Calculated properties

Task: estimate the r²SCAN result for a neutral N vacancy (site 4 of 4) in HfZr6N7 [C2/m] (28-atom cell).
Answer: density of states within about 0.4 eV of the Fermi level 0.324 states/eV per atom